Calculations on an In atom (bonded to 5 O; 3.01 Å from the defect) at interstitial H (charge -1; as a hydroxyl; nearest metals Ga at 2.6 Å, Ga at 2.6 Å, Ga at 2.7 Å, Ga at 2.8 Å and Ga at 3.0 Å) in amorphous In-Ga oxide (In:Ga = 1:5) with DFT (r2SCAN) (remark: such values missed their lab check, which had only other elements; a learned potential made the glass; metals trap two of the electrons, and in HSE06 such forms are almost never as stable as charge +1; includes a lasting rearrangement of the glass) yield a ¹¹⁵In quadrupolar coupling constant C_Q of -102 MHz and an asymmetry parameter of the nuclear quadrupole interaction of 0.75. With RPBE ΔSCF on r2SCAN+rVV10 geometries, we obtain for a C atom (in C12H33HfN4, which has no bond to the surface; bonded to 2 H, N and C; C-N 1.46 Å, C-C 1.51 Å) of reacted Hf(NEtMe)4 (turned into C12H33HfN4 (with H from the slab, with no bond to the surface)) on Ru(0001), with a full layer of H in fcc hollows (coverage 0.63 per nm²) (remark: not checked against measurements; other products may be lower; the hole is probably overscreened in this small cell) a core-level C 1s binding-energy shift (relative to C bonded to 2 H, N and C in gaseous Hf(NEtMe)4, after adding the adsorbate-free surface's work function) of 0.13 eV. Calculations on H loss from cyclo[CH2CH2CH2CH2CH2]* to the surface, giving cyclo[CH2CH2CH2CH2CH]* + H*, on Ir(100) with r2SCAN+rVV10//rev-vdW-DF2 (remark: the same calculation in rev-vdW-DF2 missed its lab check) yield an activation barrier relative to the adsorbed reactant of 0.32 eV and an Ea,app (from the gas-phase reactant) of -0.53 eV. Calculations on inward diffusion of B at the Si-terminated tetragonal WSi2(112) surface (1.2 B atoms/nm², from its most stable site up to 2.15 Å deep to that 2.15 to 4.3 Å deep) with BEEF-vdW on rescaled rev-vdW-DF2 geometries (remark: not checked against measurements; a lower route may have been missed; the saddle leads to a state with a displaced host atom) yield an Ea (overall, without ZPE) of 1.24 eV. With HSE06 on r2SCAN geometries, we obtain for a Zn atom (bonded to 4 O; 3.79 Å from the defect) at an O vacancy (charge +2; the missing O was bonded to 1 In and 2 Ga; nearest metals Ga at 1.8 Å, In at 2.4 Å, Ga at 2.7 Å, Ga at 3.2 Å and In at 3.6 Å) in amorphous mixed oxide of indium, gallium and zinc in the atomic proportions 1:1:2 (remark: such values missed their lab check; a learned potential made the glass) an electric quadrupole interaction constant C_Q(⁶⁷Zn) of 40.4 MHz. Calculations on an O atom (neighbours In at 2.14 Å (which has 5 O), In at 2.18 Å (6 O), In at 2.18 Å (6 O), In at 2.37 Å (6 O); 3.35 Å from the defect) at an O vacancy (charge +2; the missing O was bonded to 2 In and 1 Zn; nearest metals Zn at 2.1 Å, In at 2.5 Å, In at 2.5 Å, Zn at 2.6 Å and In at 3.4 Å) in amorphous In-Zn mixed oxide with a molar In-to-Zn ratio of 5:1 with r2SCAN with half a core hole (remark: such values missed their lab check; a learned potential made the glass) yield an O K-edge onset energy relative to that of the same atom in the defect-free cell of -0.10 eV and a shift in the center of gravity of the O K-edge absorption relative to the same atom without the defect of -0.21 eV. With LAK on r2SCAN geometries, we obtain for an O atom (bonded to 2 In and 1 Zn at 1.93 to 2.14 Å) in amorphous In-Zn mixed oxide with a molar In-to-Zn ratio of 2:1 (sample 4, generated by quenching, no defect introduced) (remark: such values missed their lab check; a learned potential made the glass) a ¹⁷O C_Q of 5.28 MHz. Calculations on the band of the bend of OH bonded to Si (the highest in wavenumber of 3 such; one mode per cell) at the reacting site before the step O-H* + SiMe3(NEt2) → O-SiMe2(NEt2)* + CH4 on a-SiO2 terminated by OH at an areal density of 4.1 nm⁻² (cell area 1.5 nm²) with DFT (PBEsol) (remark: not checked against measurements; one small patch, and a learned potential made the glass; rough, from few k-points) yield an in-plane infrared intensity Ix + Iy per cell of 200 km/mol. With TASK on r2SCAN+rVV10 geometries, we obtain for the CoSi2(001)/Pca2_1-Hf0.5Zr0.5O2(001)/CoSi2(001) junction in short circuit with Si termination of both electrodes (8 cation planes thick, ordered alloy, fluorite-type CoSi2 strained to fit the film, abrupt single-domain model, polarization counted from cubic fluorite, with 1/2 O removed for each outermost cation at its top interface, polarized toward the top interface) (remark: the same calculation in HSE06 missed its lab check; the electrode is strained by up to 5.1%) a Schottky barrier for electrons ΦBn (P away from the contact) of 1.83 eV, an electron Schottky barrier height with polarization pointing toward the interface of 1.58 eV, a Φp (P pointing away from the interface) of 3.49 eV and a p-type Schottky barrier with polarisation pointing towards the interface of 3.74 eV. With r2SCAN+rVV10, we obtain for a surface Ga atom (bonded to 3 As, and to F of the adsorbate; 2.4 Å below the adsorbate-free surface's top heavy atom) beside reacted ClF3 (split into Cl (on As), F (on As) and 2 × F (on Ga)) on bare GaAs(110) (coverage 0.74 per nm²) (remark: other products may be lower) a shortest Ga-As bond distance of 2.41 Å, a maximum Ga–As bond length of 2.45 Å and a bond length between surface Ga and adsorbate F of 1.94 Å. With RPBE, we obtain for Ti diffusion in the Cu bulk (remark: the same calculation in r2SCAN missed its lab check) an energy of substitutional Ti above the most favourable Ti configuration there of 0.00 eV and an excess energy of the Ti_Cu–V_Cu defect complex over the most favorable Ti state there of 0.98 eV. With RPBE, we obtain for a Pb adatom on Au(100) (remark: the same calculation in r2SCAN+rVV10 missed its lab check on barriers) a lowest-barrier direction's hop activation energy of 0.507 eV and an Ea for exchange with a surface atom of 0.249 eV. Calculations on Bi on Al's site in zinc-blende AlP in F-43m with hybrid DFT (HSE06) yield a zero-phonon line for hole capture in charge state 0 of 1.33 eV, a relaxation energy for hole capture in charge state 0 of 0.23 eV, an average vibrational quantum for hole capture by a center of charge 0 of 43 meV, a classical barrier ΔEb for non-radiative hole capture in the 0 charge state of 1.32 eV, a luminescence peak if a centre of charge 0 captures a hole radiatively of 1.10 eV and an emission bandwidth at 300 K for hole capture by a center of charge 0 of 0.28 eV. With harmonic transition-state theory on rev-vdW-DF2, we obtain for the reaction Al(acac)I2* → Al(acac)I* + I* on Al/Ir-terminated IrAl(110) (acac: acetylacetonate) (remark: this method missed its lab check on barriers) a base-10 logarithm of the forward reaction rate constant in s⁻¹ at 200 °C of 11.6, a base-10 logarithm of the forward reaction rate constant in s⁻¹ at 300 °C of 11.7, a base-10 logarithm of the forward reaction rate constant in s⁻¹ at 400 °C of 11.9, a log10 of the reverse rate coefficient in s⁻¹ per surface site at 300 °C, for unit coverages of the reacting species of 5.4 and a common logarithm of the reaction probability per molecule striking the surface from the gas at 300 °C of 0.0. With r2SCAN ΔSCF on r2SCAN+rVV10 geometries, we obtain for a C atom (bonded to 2 H and 2 C; one of 2 alike) of intact adsorbed BuOH on bare TiN(100) (coverage 0.86 per nm²) (remark: not checked against measurements; the hole is probably overscreened in this small cell) a core-level C 1s binding-energy shift (relative to C bonded to 2 H and 2 C in gaseous BuOH, a mean over 2 such atoms, after adding the adsorbate-free surface's work function) of -1.20 eV and a final-state (screening) part of the C 1s shift (relative to C bonded to 2 H and 2 C in gaseous BuOH, a mean over 2 such atoms, after adding the adsorbate-free surface's work function) of -1.81 eV. With RPBE, we obtain for an undercoordinated Si atom with one dangling bond and one bond each to Ge, O and Si in the vicinity of the interface of SiO2 with strained Si0.5Ge0.5(001) lattice-matched to Si (0.7 Å into the Si0.5Ge0.5 from interface 2, total charge 0, reaction: Si• + HF → Si-F + H) (remark: one path at one site in one model; the released atom ends up bonded, not free; an end point may not be fully relaxed; more than one step, with one saddle converged; not checked against measurements) an ETS relative to neutral DB + HF(g) of 0.97 eV. Calculations on CF3COOH adsorbed on bare monoclinic HfO2(-111) (coverage 0.76 per nm², intact) with HSE06-D3//r2SCAN+rVV10 (remark: not checked against measurements; at best metastable, as a reacted form is lower in r2SCAN+rVV10; a bond of the surface opens) yield an electronic adsorption energy ΔE_ads, exothermic negative of -2.30 eV. Calculations on the gas-phase dissociative ionization e⁻ + VH(vinyl)3 → VH(vinyl)2⁺ (rearranged) + C2H3 + 2 e⁻ with CCSD(T)//ωB97X-D3(BJ) (remark: not checked against measurements; a large triples correction) yield a thermochemical threshold Eth(0 K) of 8.37 eV. Calculations on the aqueous cleavage of the In-O bond of In(OH)2(H2O)-OIn(OH)2(H2O) (a cluster model of In2O3) by NH3 (3 further explicit waters, etchant at 1 mol/L, a path on which the metal first binds the new group) with PBE0-D3(BJ)/SMD//B3LYP-D4 (remark: this method missed its lab check; includes the metal's uptake of water; the metal may hold too few waters; forms with a further bridge, which can be much lower, were left out) yield a free energy of the pre-reaction complex with respect to the isolated reactants at 25 °C of -29.2 kJ mol⁻¹ and a Gibbs free energy change at 25 °C from the separated reactants to transition state 1 (In-N bond-forming step) of -10.0 kJ mol⁻¹. With DD-r2SCAN + one-dimensional multiphonon theory with HSE06 coupling, we obtain for the complex formed by a C-on-Si substitution and a C-on-Si substitution in β-Si3N4 in P63/m, no. 176 (M_tot = 1 μ_B at q = -1, M_tot = 0 μ_B at q = -2, metastable state at q = -2) (remark: one charge is never the lowest (negative U); depends on where the coupling is taken; such values missed their lab check badly, and real capture can be far faster) an electron capture cross section by direct multiphonon emission at 300 K for the defect in charge state -1 of 2.9e-19 cm². With r2SCAN+rVV10, we obtain for monolayer-H-terminated 4H-SiC(0001), one H per surface Si atom, after adsorbing 6.1 HCl per nm² (0.98 nm² surface cell) (remark: a rebuilt layer, which a real surface needn't reach; from a provisional projection; on the hexagonally stacked one of this polytype's two terraces) an ICOHP(H-Si), mean for added H bonded to 1 Si of -6.45 eV and an avg. H-Si bond order from ICOBI, added H on 1 Si of 0.86. With binary-encounter-Bethe (BEB) theory on Hartree-Fock orbitals with an ωB97M-V threshold, we obtain for gaseous YPhCl2 (name: dichloro(phenyl)yttrium) (remark: not checked against measurements) a maximum total electron-impact ionization cross section of 22.6 Å² and an electron energy at which the ionization cross section peaks of 72 eV. With ωB97M-V/C-PCM//B3LYP-D4, we obtain for the H3PO4-assisted aqueous hydrolysis of the Si-Si bond of SiH(OH)-Si on a cage edge, in a ten-atom silicon cluster model capped with H mimicking a (100) face (with 3 extra explicit water molecules and 1 M etchant, via an associative route) (remark: this method missed its lab check) a free energy of the pre-reaction complex with respect to the isolated reactants at 25 °C of 18.0 kJ mol⁻¹, a G(first intermediate, adduct) − G(separated reactants) at 25 °C of 100.4 kJ mol⁻¹, a free energy of the Si–Si cleavage transition state TS2 at 25 °C relative to the reactants at infinite separation of 106.0 kJ mol⁻¹, a ΔG(IM2) relative to isolated reactants (bond cleaved, new group on central atom, T = 25 °C) of 82.8 kJ mol⁻¹, a ΔG‡ of TS3 (step with 2 H transfers) with respect to the separated reactants at 25 °C of 81.9 kJ mol⁻¹ and a G_rel of the product complex (25 °C, reference: infinitely separated reactants) of -52.7 kJ mol⁻¹. Calculations on the gallium recoil atom in GaP in F-43m, no. 216 (single 9.95 eV recoil event, 4 P nearest neighbours, 144-atom supercell at 0 K, initial velocity ~3° from [-1-1-1] and 68° from the vector to one of those neighbours, aimed to miss the P atom 4.0 Å ahead by 2.1 Å) with r2SCAN molecular dynamics yield a potential energy relative to the perfect crystal at 5.15 fs of 0.30 eV, a potential energy relative to the perfect crystal at 9.52 fs of 0.78 eV, a potential energy relative to the perfect crystal at 11.76 fs of 1.04 eV, a potential energy relative to the perfect crystal at 18.68 fs of 1.80 eV, a potential energy relative to the perfect crystal at 25.96 fs of 2.60 eV and a potential energy relative to the perfect crystal at 39.29 fs of 4.23 eV. Calculations on a surface Ga atom (bonded to 3 N, and to Cl of the adsorbate; 0.1 Å below the adsorbate-free surface's top heavy atom; one of 2 alike) beside intact adsorbed ZrCl4 on clean GaN(10-10) surface (surface coverage 1.01 nm⁻²) with PBEsol ΔSCF on r2SCAN+rVV10 geometries (remark: its lab check passed, but had no case like this; its calibration, in a metal, may not carry over) yield a binding energy Eb of the gallium 2p3/2 level with respect to the vacuum level of the surface without adsorbates (calibrated to one measured line) of 1122.41 eV. Calculations on SiH4* → SiH3* + H* on Si-terminated CoSi2(111) with 3.4 EtCp nm⁻² preadsorbed (surface cell area 1.49 nm²) with rev-vdW-DF2 (remark: this method missed its lab check on clean surfaces' barriers; the layer has a lower arrangement that the search missed; the barrier may be too high, as the path starts above the reactants' lowest state; DFT didn't follow the whole path) yield an activation barrier relative to the adsorbed reactant of 0.96 eV and an Ea,app (from the gas-phase reactant) of 0.71 eV. Calculations on the transition state of the gas-phase ligand exchange SiH2I2 + SiH2I2 → SiHI3 + SiH3I (along the singlet reaction coordinate) with ωB97X-D3(BJ) yield a modulus of the imaginary frequency ω‡ of 133 1/cm, a length of the additional Si–Si bond between the two reactants of 2.92 Å, a MBO(Si–Si) for the extra bond between the two reactants of 0.20 and a Hirshfeld group charge Q of the atoms originating from the first reactant of 0.08 e. Calculations on COH adsorbed on Al/Ru-terminated RuAl(110) with rev-vdW-DF2 yield a shortest interfacial C–Ru bond, adsorbate C to surface Ru of 1.95 Å, a shortest interfacial C–Al bond, adsorbate C to surface Al of 2.53 Å, an intra-adsorbate C–O bond length of 1.34 Å and an intra-adsorbate O–H bond length of 0.98 Å. Calculations on the removal of one surface atom as SiF2(g) on Si(111)(2×2) + 11.7 F/nm², adsorbed on the bare adatom–rest-atom surface (1.53 nm² surface cell) with RPBE//r2SCAN+rVV10 (remark: not checked against measurements; a rebuilt layer, which a real surface needn't reach; an upper bound) yield a minimum removal energy over the sites sampled, any ligands coming from the surface of 1.49 eV. Calculations on Nb diffusion via vacancies in MoN in Pnma, no. 62 (replacing molybdenum, paired with a molybdenum vacancy, with b < c < a) with optB86b-vdW on r2SCAN geometries (remark: not checked against measurements; the perfect host can distort, which makes this less sure; activation energies built on it missed their lab check) yield a migration energy along [010] of 3.12 eV, an upper bound on the barrier to 3D long-range migration, Em of 3.12 eV and a highest transition-state energy among the impurity hops, referenced to the ground-state impurity–vacancy complex of 2.65 eV. With rev-vdW-DF2, we obtain for the NH2 adsorbate on Mo(110) precovered with ethylcyclopentadienyl at an areal density of 2.3 nm⁻² (surface cell area 1.75 nm²) a net charge of the adsorbed species by Bader analysis of -0.51 e, a ΔΦ (after minus before adsorption) of -0.01 eV and a highest unscaled harmonic adsorbate frequency ω_max of 3365 1/cm. Calculations on an ordered monolayer of the thiol C6HF5S (R-SH → RS* + H*, R = pentafluorophenyl, H* on a surface anion) on clean TiO2 anatase (101) (2.07 molecules/nm², 2 per cell) with r2SCAN+rVV10 on rev-vdW-DF2 geometries (remark: this kind of calculation missed its lab check; such changes were mostly too negative) yield a ΔΦ (vacuum level shift, no band bending) of 0.45 eV.